First-principles data

Ba2MgAgAl4 (space group C2/m) by DFT (r2SCAN) -> mean atomic volume 28.5 Å^3/atom
PtAu<sub>3</sub> (space group R-3m), (11-20) surface plane, 8.5 Å slab by EAM (force field) -> surface energy per unit area 0.73 J m⁻²
Zr<sub>3</sub>Sn (space group Pm-3m), (111) surface plane, 7.6 Å slab by hybrid DFT (HSE06) -> calculated bandgap energy 0.00 eV; vs expt.: bulk Zr3Sn (A15, Pm-3n): band gap = 0 eV (a metal, no gap)
Sc<sub>2</sub>S<sub>2</sub>Se (space group Immm), (100) surface plane, 7.4 Å slab by HSE12s -> calculated bandgap energy 2.12 eV
Sr<sub>2</sub>YAg<sub>2</sub> (space group P4/mbm), Au substitutional on Ag, 1 out of 12 by rev-vdW-DF2 (remark: doubtful: it includes the strain energy of another functional's geometry) -> energy of substitution -1.14 eV
Hf<sub>2</sub>Au<sub>2</sub>In (space group P4<sub>2</sub>/mnm), Sn substitutional on In, 1 out of 8 by hybrid DFT (HSE06) -> electronic density of states near the Fermi level (within about 0.4 eV) 0.433 states/eV per atom
Mo<sub>2</sub>CoAl<sub>9</sub> (space group P1), neutral Al monovacancy (site 5 of 5), 36-atom supercell, referenced to the pure elements by DFT (PBEsol) -> defect formation energy 2.13 eV
Zr2Ga (space group P63/mmc), (10-10) surface, 8.3 Å film by DFT (LDA) (remark: doubtful: it includes the strain energy of another functional's geometry) -> surface energy per unit area 2.19 J m⁻²
Fe2Ir3 (space group R-3m), (10-11) surface, 6.9 Å film by DFT (PBEsol) -> electronic density of states near the Fermi level (within about 0.2 eV) 1.264 states/eV per atom, spin polarization ratio near the Fermi energy -5.26 %, highest spin moment of any atom 2.741 μ_B
PbCO<sub>2</sub>Cl (space group C2/m), Te substitutional on Cl, 1 out of 8 by hybrid DFT (HSE06) -> calculated max. energy gap near E<sub>F</sub> 2.011 eV, calculated HOMO-LUMO gap 1.256 eV, net spin magnetic moment per cell 1 μ_B, highest spin moment of any atom 0.642 μ_B
Rb<sub>2</sub>LiRhBr<sub>6</sub> (space group P-3m1), (10-10) surface plane, 6.3 Å slab by hybrid DFT (HSE06) -> VBM depth below vacuum 6.32 eV
Ni<sub>4</sub>Cu (space group C2/m) by PET-OMat-S (machine-learned potential) -> mean atomic volume 10.9 Å^3/atom
LaFe<sub>5</sub>Al<sub>7</sub> (space group C2), Zn substitutional on Al (next to 7 Al, 6 Fe and 1 La), 1 out of 14 by DFT (r2SCAN) -> electronic density of states near the Fermi level (within about 0.4 eV) 0.506 states/eV per atom, spin polarization ratio near the Fermi energy -23.16 %, net spin magnetic moment per cell 21.39 μ_B, highest spin moment of any atom 2.634 μ_B
NaAlPH (space group P6<sub>3</sub>mc), neutral Cu at an interstitial site, 72-atom simulation cell by DFT (r2SCAN) -> largest displacement magnitude among host-lattice atoms 0.356 Å
CaCu<sub>4</sub>Zn<sub>2</sub> (space group I4/mmm), (101) surface plane, 7.8 Å slab by hybrid DFT (HSE06) (remark: doubtful: it includes the strain energy of another functional's geometry) -> surface energy per unit area 1.24 J m⁻²
Cu<sub>2</sub>SnTe<sub>3</sub> (space group Cm), Na substitutional on Sn, 1 out of 5 by DFT (r2SCAN) -> unit-cell edge length a 7.489 Å, unit cell dimension b 13.01 Å, c lattice constant 4.317 Å, average nearest-neighbor distance at the 4-coordinate dopant site 2.944 Å, change in average atomic volume -0.166 %
Cu2As2O7 (space group C2/c), neutral O vacancy (site 3 of 4), 44-atom cell, from the pure elements by optPBE-vdW (remark: not the ground state; doubtful: it includes the strain energy of another functional's geometry) -> defect formation energy 1.40 eV
TiCu5 (space group F-43m), neutral Ti-on-Cu antisite (16-fold site), 24-atom cell by DFT (LDA) -> electronic density of states near the Fermi level (within about 0.4 eV) 0.877 states/eV per atom
Ca3AlO (space group Pm-3m), Zn substituting for Ca, 1 in 24 by DFT (PBEsol) (remark: doubtful) -> energy of substitution 1.79 eV
Pb<sub>3</sub>SnS<sub>3</sub>Se (space group Cm), neutral Pb on the Sn site (next to 6 S), 48-atom supercell, referenced to the pure elements by DFT (r2SCAN) (remark: doubtful: it includes the strain energy of another functional's geometry) -> defect formation energy -0.51 eV
CoAuAgSn<sub>2</sub> (space group P3m1), neutral Co monovacancy, 30-atom supercell, referenced to the pure elements by DFT (PBEsol) -> defect formation energy -0.62 eV
CoPd (space group P-3m1), (10-10) surface plane, 6.8 Å slab by WC -> vacuum work function 4.80 eV
Ta<sub>4</sub>Nb<sub>2</sub>C<sub>3</sub> (space group P3m1), P substitutional on C (site 1 of 3), 1 out of 12 by hybrid DFT (HSE06) -> energy of substitution 2.24 eV
Ta<sub>7</sub>MoSi<sub>4</sub> (space group Immm), close dopant pair by hybrid DFT (HSE06) -> electronic density of states near the Fermi level (within about 0.4 eV) 0.458 states/eV per atom
TiNb<sub>3</sub>Al<sub>6</sub>Pt<sub>6</sub> (space group Pmm2) by DFT (PBEsol) -> formation energy per atom -0.62 eV per atom
Nb<sub>4</sub>BSi (space group P4/mcc), vanadium substitutional on Nb, 1 out of 16 by DFT (r2SCAN) (remark: doubtful: the cells may differ in a second way, such as a distortion that only some of them made, so their differences needn't come from the stated change) -> energy of substitution 0.30 eV
Ca<sub>2</sub>InGa<sub>3</sub>Al<sub>4</sub> (space group P-4m2), neutral Al on the Ga site (4-fold site), 40-atom supercell, referenced to the pure elements by DFT (PBEsol) -> defect formation energy 0.21 eV
zinc diarsenide (ZnAs<sub>2</sub>) (space group Pna2<sub>1</sub>) by DFT (r2SCAN) -> average electron effective mass 0.47 m0; vs expt.: ZnAs2 (monoclinic, P21/c): electron mass = 0.35 m_e
CaYPd<sub>4</sub>In<sub>2</sub> (space group P-6m2), Ba substitutional on Ca, 1 out of 4 by hybrid DFT (HSE06) -> energy of substitution 0.63 eV
NbRh (space group P2/m), (001) surface, 4.5 Å film by DFT (PBEsol) -> mean nearest-neighbour (NN) spacing 2.609 Å, film thickness (nucleus to nucleus) 2.609 Å, minimum nearest-neighbour distance 2.609 Å
BaMgCuAs<sub>2</sub> (space group I-4m2), neutral Cu monovacancy, 25-atom simulation cell by DFT (r2SCAN) -> electronic density of states near the Fermi level (within about 0.4 eV) 0.517 states/eV per atom
HfRhAs (space group P-62m) by DFT (PBEsol) -> calculated bandgap energy 0.00 eV